Calculated properties

1. In2BAl2N5 [R3m]: r2SCAN meta-GGA (remark: doubtful) mean electronic dielectric constant ε∞ 5.777, directionally averaged long-wavelength refractive index 2.404
2. Lu₃NbO₇ [Cmcm, #63]: r2SCAN meta-GGA crystal density 8.827 g/cm^3, ⟨dNN⟩ 2.063 Å, lattice parameter a 10.36 Å, unit cell dimension b 7.208 Å, unit-cell edge length c 7.354 Å, average distance from the Lu site to the atoms in its nearest-neighbour shell 2.299 Å
3. PbZn₄Te₅ [Imm2, #44]: SG4 formation energy from the elements -0.26 eV per atom
4. L12 Fe₃Ge: DFT-LDA (remark: without LO-TO splitting) highest phonon wavenumber at q = 0 (without LO–TO splitting) 293 1/cm